RPBE//rev-vdW-DF2 run on acac-release step SiHOC(CH3)(CHC(CH3)(O))* ⟶ acac* + SiH* at the Ir(100) surface, acac: acetylacetonate (remark: not checked against measurements) finished: energy of reaction with all species adsorbed separately = -0.63 eV
rev-vdW-DF2 run on MeCp(ads) + O(ads) → cyclo[C(CH2)CHCHCHCH](ads) + OH(ads) on Rh(100) (remark: not checked against measurements) finished: energy of reaction with all species adsorbed separately = -0.36 eV